Computed values

| Crystal | Symmetry | Case | lab value | Theory | Remark | Formation energy [eV per atom] |
|---|---|---|---|---|---|---|
| GaAuZr | P-6m2 | - | - | DFT-LDA | - | -0.71 |
| PtHfO4 | Cmmm | P2/m before relaxation | - | MS-PBEl | doubtful: it includes the strain energy of another functional's geometry | -1.90 |
| PtFe3 | P4/mmm | - | - | AM05 | - | -0.05 |
| CuRu3Ti4 | C2/m | - | - | PET-OMAD-S (machine-learned potential) | - | -0.55 |
| hexagonal U2N3 | - | - | U2N3 (Ia-3): formation enthalpy = -169 kcal/mol (298 K) | OFR2 | - | -1.63 |
| Mn2CoSi | F-43m | - | - | r2SCAN meta-GGA | - | -0.20 |
| RhAgTl2Cl6 | Fm-3m | - | - | SCAN | doubtful: it includes the strain energy of another functional's geometry | -0.94 |
| Na3WO4 | I-42m | - | - | LAK | doubtful: it includes the strain energy of another functional's geometry | -2.08 |